First-principles data

| compound | space group | case | functional | remark | result |
|---|---|---|---|---|---|
| near-interface Si_C defect in SiO$_{2}$/4H-SiC(1$\bar{1}$00) | - | 4-fold Si-coordinated site in 4H-SiC, 0.7 Å away from interface 1 | HSE06 | one site in one model | M$_{tot}$ (spin) for charge state +4 0.00 μB; shortest bond length of the Si atom, to O, charge state +4 1.592 Å; IAO charge on the silicon atom (q = +4) 1.19 e |
| wurtzite AlN | - | strontium on the aluminum site, charge 0, spin 1/2, about Cs symmetry, nucleus: Al with 4 N at 1.87 to 1.90 Å, 3.19 Å from the atom with the most spin | DD-PBE0 on HSE06 geometries | - | quadrupole coupling constant C$_{Q}$(²⁷Al) 2.17 MHz; spin-up minus spin-down electron count in the atom's Voronoi cell -0.001 electrons |
| (111)-oriented silicon with hydrogen surface termination outside the reaction site | - | band of the Si-B stretch of BH2 bonded to Si (one mode per cell) at the reacting site after the step BH3(g) → BH2* + H* (at two neighbouring top atoms (bare Si and bare Si)), supercell cross-section 1.2 nm² | rev-vdW-DF2 | the product may have lower forms | harmonic vibrational wavenumber ν̃ 642 cm⁻¹ |
| hexagonal TaN | P$\bar{6}$m2, no. 187 | freestanding 2.94-nm-thick (11$\bar{2}$0)-oriented thin film, 20-layer slab at 300 K, current in the [1$\bar{1}$00] direction | RPBE on rescaled r2SCAN geometries | not checked against measurements | width-normalized ballistic conductance at ΔE$_{F}$ = -0.2 eV 4.91 G₀/nm; width-normalized ballistic conductance at ΔE$_{F}$ = -0.1 eV 3.78 G₀/nm; width-normalized ballistic conductance at ΔE$_{F}$ = +0.1 eV 2.56 G₀/nm; width-normalized ballistic conductance at ΔE$_{F}$ = +0.2 eV 3.91 G₀/nm |
| Ti-O bond breaking by OH⁻(aq) in TiO$_{2}$ modeled as a Ti(OH)$_{3}$-OTi(OH)$_{3}$ cluster | - | 6 extra explicit H2O, [etchant] = 1 M, hydrolysis pathway | PBE0-D3(BJ)/SMD//B3LYP-D4 | this method missed its lab check; the change with temperature is unreliable; the metal has fewer neighbors than in many solids, so may react far more easily than its film; the metal may hold too few waters; ωB97M-V's barriers on metals are below measured ones; forms with a further bridge, which can be much lower, were left out | decadic logarithm of the Eyring–Polanyi rate per bond in s⁻¹ at 80 °C with etchant at 1 mol dm⁻³ 6.2 |
| AlP | F-43m | Cd on Al's site at the P core of the 30° Shockley partial, Burgers vector 1/6⟨112⟩, line along ⟨110⟩, glide plane (111), core structure: glide set, with its core atoms paired along the line, one defect per 15.5 Å of line | HSE06 on r2SCAN geometries | the same calculation in r2SCAN missed its lab check in Si; includes the potential of a charged line, which depends on the cell | defect–dislocation interaction energy at defect charge q = -1, with attraction counted as positive 0.64 eV |
| non-crystalline Ga-Zn oxide of metal composition Ga:Zn = 1:5 | - | Zn atom (bonded to 4 O; 2.96 Å from the defect) at interstitial H (charge -1; as H on metal; nearest metals Zn at 1.7 Å, Zn at 1.8 Å, Zn at 2.9 Å, Zn at 3.0 Å and Ga at 3.1 Å) | r2SCAN | such values missed their lab check; a learned potential made the glass; usually not the lowest form at this charge | ⁶⁷Zn quadrupole coupling C_Q (eQV_zz/h) 20.5 MHz; η$_{Q}$ 0.33 |
| pristine Ta(110) | - | surface Ta atom (bonded to 2 H and 10 Ta, and to 2 C of the adsorbate; 0.2 Å above the adsorbate-free surface's top heavy atom) beside reacted C2H4 (split into C2H2 (on Ta) and 2 × H (on Ta)), at a coverage of 0.81/nm² | r2SCAN on r2SCAN+rVV10 geometries | other products may be lower | Bader charge on Ta in the ground state 0.72 e; Bader atomic charge q(Ta) in the core-hole final state, hole charge counted 0.01 e |
| alpha-Al$_{2}$O$_{3}$ | R$\bar{3}$c, no. 167 | osmium on the aluminum site, charge +2, spin 3/2, about C3 symmetry, nucleus: Al with 6 O at 1.84 to 1.98 Å, 3.52 Å from the atom with the most spin, mean of 3 alike | PBEsol on HSE06 geometries | - | spin-up minus spin-down electron count in the atom's Voronoi cell 0.004 electrons |
| orthorhombic (Pca2_1) Hf$_{0.5}$Zr$_{0.5}$O$_{2}$(111) ferroelectric capacitor with Ru(0001) electrodes at zero bias | - | 6 cation planes thick, ordered alloy, hcp Ru strained to fit the film, abrupt single-domain model, polarization counted from cubic fluorite, with V in place of all the outermost cations and 1/2 O added for each outermost cation at its top interface | LDA on r2SCAN+rVV10 geometries | not checked against measurements; sensitive to spin | Φ$_{Bn}$(P↑) − Φ$_{Bn}$(P↓), averaged over both interfaces 0.20 eV |
| CH$_{3}$CH$_{2}$I(ads) → C$_{2}$H$_{5}$(ads) + I(ads) on Rh(111) at a CH$_{2}$CHCH$_{2}$ precoverage of 3.0 nm⁻² | - | cell cross-section 1.01 nm^2 | harmonic transition-state theory on RPBE//rev-vdW-DF2 | - | log10 of the reverse rate constant in s⁻¹ at 300 °C, per site at unit coverages -1.7 |
| an extra Bi atom in hydrogenated amorphous silicon carbonitride (SiCN:H) with 39% H | - | charge 0, mean over cells | r2SCAN | the glass is a bond-switching model; charge or spin leaves the guest in some cells; an electronic state is unsure | total spin moment at the transition state (TS) of the hop 2 μB |
| cubic AlSc | Pm$\bar{3}$m, no. 221 | V_Al–B complex, B coordination: 8 Sc + 6 Al, vacancy E$_{f}$ included, reference states: α-B (rhombohedral) and pure Al | PBEsol on rescaled r2SCAN geometries | not checked against measurements | solution energy E$_{sol}$ excluding zero-point energy 1.67 eV |
| bromellite (BeO) | - | migration of the ruthenium interstitial, path: the lowest for long-range travel within one plane, charge +1 | PBEsol | a rival form or path lies close; the supercell may bias an open shell's anisotropy; not checked against measurements | lowest eigenvalue of the saddle-point elastic dipole tensor relative to the orientation-averaged ground state (positive for lattice expansion) -12.5 eV; second-largest eigenvalue of the migration dipole tensor P$_{sad}$ − ⟨P$_{gs}$⟩, ground state averaged over its orientations, positive sign for dilation 0.1 eV; highest principal value of the activation elastic dipole tensor (saddle point minus orientation-averaged ground state, positive for expansion) 8.4 eV |
| zinc-blende GaAs | F-43m | As on Ga's site next to Mg on Ga's site, in its lowest form at each charge | DD-r2SCAN | - | lowest principal elastic dipole moment at charge -1 and E$_{F}$ = E$_{v}$ (positive sign: defect expands the lattice) 4.7 eV; middle eigenvalue of the elastic dipole tensor, charge state -1, E$_{F}$ at the valence band maximum (positive for lattice expansion) 9.7 eV; largest principal value of the elastic dipole tensor in charge state -1 with the Fermi level at the VBM (positive for lattice expansion) 10.6 eV |
| splitting of adsorbed CH$_{3}$CH(CH$_{2}$)CH$_{3}$ into adsorbed CH$_{3}$C(CH$_{2}$)CH$_{3}$ and one hydrogen adatom on the Al-terminated (001) face of theta-phase CuAl$_{2}$ precovered with nitrogen at an areal density of 8.2 atoms/nm² | - | cell cross-section 1.46 nm^2 | RPBE//rev-vdW-DF2 | the layer has a lower arrangement that the search missed; the surface itself rearranges; the layer rearranges into a higher form than its reference, and a lower one may exist; the search may have missed a lower arrangement of the layer; may include a further rebuilding of the surface | transition-state energy relative to that on the clean surface, both referenced to the gas phase 0.30 eV |